{"formula": "P at the C site with added H near the interface between SiO2 and 4H-SiC(11-20)", "case": "2.1 Å from interface 1, 4H-SiC side", "xc": "HSE", "remark": "one site in one model; a metastable level; its depth differs with its charge; this method missed its lab check", "thermodynamic charge-state transition energy (+1/0) measured from the valence band top of 4H-SiC [eV]": 0.79}